{"compound": "cubic Mg3P2", "space_group": "Ia-3", "method": "r2SCAN", "ΔHf [eV per atom]": -0.82, "lab value": "formation enthalpy -464.6 kJ/mol (298 K, relative to white phosphorus)"}
{"compound": "tetragonal LaTe2S", "space_group": "I41/amd", "method": "r2SCAN+rVV10", "bulk modulus B [GPa]": 47}
{"compound": "monoclinic CsIn3S5", "space_group": "P21/c", "method": "r2SCAN+rVV10", "density [g/cm3]": 3.90, "energy above the lowest-energy combination of other phases [meV atom⁻¹]": 58, "cohesive energy per atom [eV per atom]": 3.61}
{"compound": "(01-11)-oriented rhombohedral Y2Cu3Zn8Al6 surface", "space_group": "R-3m", "method": "PBEsol", "E_surf [J/m^2]": 1.29}
{"compound": "trigonal Cu5Zn4Al", "space_group": "P-3m1", "method": "r2SCAN, from the Fermi surface", "directionally averaged Drude plasma energy [eV]": 7.32}
{"compound": "TaF3", "space_group": "Pm-3m", "method": "r2SCAN+rVV10", "net magnetization [Bohr magnetons per atom]": 0.50}
{"compound": "hexagonal Ti3Ru3P2S", "space_group": "P-6", "method": "r2SCAN+rVV10", "V/N [Å3/atom]": 13.5}
{"compound": "monoclinic Cs4ZnBeSn2Te8", "space_group": "Cc", "system": "temperature: 300", "method": "Boltzmann equation in r2SCAN", "κl,avg (300 K, phonon BTE, r2SCAN) [W/(m K)]": 0.25, "lattice thermal conductivity along the least conductive direction at room temperature (BTE, r2SCAN) [W/(m K)]": 0.17, "ratio of maximum to minimum directional lattice thermal conductivity at room temperature from the Boltzmann transport equation with the r2SCAN functional": 1.77, "r2SCAN Boltzmann-equation mean phonon linewidth relative to frequency at room temperature [%]": 5.82, "ratio of coherence conductivity κc to total lattice thermal conductivity κL at room temperature (BTE with the r2SCAN functional) [%]": 42.62}
{"compound": "cubic Sc2Mg2O", "space_group": "Fd-3m", "method": "r2SCAN+rVV10", "bulk modulus B [GPa]": 74}
{"compound": "orthorhombic Fe2GeS4", "space_group": "Pnma", "method": "r2SCAN", "V/N [Å3/atom]": 18.7}
{"compound": "TaOI3", "space_group": "P21/m", "method": "HSE06", "theoretical smallest direct band-gap energy Eg,dir [eV]": 2.37}
{"compound": "monoclinic Li2Ni9Si3O16", "space_group": "Cm", "method": "r2SCAN", "density [g/cm3]": 5.41, "energy above the lowest-energy combination of other phases [meV atom⁻¹]": 33, "cohesive energy per atom [eV per atom]": 5.30}